Computed values

Within DFT-r2SCAN, EuAs₂O₄ [#12] is found to have a density of 4.64 g/cm³ and an E_coh per atom of 4.64 eV per atom.
Within DFT-r2SCAN, Ca2Ag9Al8 [R-3m] is found to have an E_coh per atom of 3.28 eV per atom and a DOS(E_F) of 0.35 per eV per atom.